Simulation summary

Crystal, Case, Functional, Shortest Ag-Ru distance from the solute [Å], Bader charge of the Ag solute [e], Voronoi volume of the Ag solute [Å³]
Ag at the (112̄3)[11̄00] symmetric tilt grain boundary of hcp Ru, "site of lowest segregation energy, one solute atom per 0.83 nm²", r2SCAN, 2.73, -0.07, 16.2